First-principles data

Crystal; Symmetry; System; Theory; Result
BiMnO(PO4); #2; at 600 K; r2SCAN+U; "lattice thermal conductivity within one 100 nm grain (a) 1.4 W/(m K); lattice thermal conductivity within one 100 nm grain (b) 1.3 W/(m K); lattice thermal conductivity within one 100 nm grain (c) 1.5 W/(m K)"
Cs2S2O6; #186; -; DFT (r2SCAN); "largest longitudinal e 0.35 C/m²; largest longitudinal d 24.2 pC/N; largest shear d 19.7 pC/N; size of hydrostatic d 21.1 pC/N; largest longitudinal g 373 mV m/N; largest thickness coupling k2 12.1 %"
Ac2(CN2)S2; C2/m; at 300 K; DFT (r2SCAN); "lattice thermal conductivity within one 100 nm grain (a) 4.3 W/(m K); lattice thermal conductivity within one 100 nm grain (b) 3.9 W/(m K); lattice thermal conductivity within one 100 nm grain (c) 3.8 W/(m K)"
Sn2S3; #11; -; HSE06 + SOC; "undoped conductivity over relaxation time (best conducting, 600 K) 0.0011 ×10¹⁸ per Ω m s; undoped conductivity over relaxation time (best conducting, 900 K) 0.037 ×10¹⁸ per Ω m s; undoped conductivity over relaxation time (second, 600 K) 0.00065 ×10¹⁸ per Ω m s; undoped conductivity over relaxation time (second, 900 K) 0.031 ×10¹⁸ per Ω m s; undoped conductivity over relaxation time (third, 600 K) 0.00046 ×10¹⁸ per Ω m s; undoped conductivity over relaxation time (third, 900 K) 0.021 ×10¹⁸ per Ω m s"